## In5CdCo2 (space group #66), (011) surface
r2SCAN meta-GGA results
surface energy: 0.59 J/m2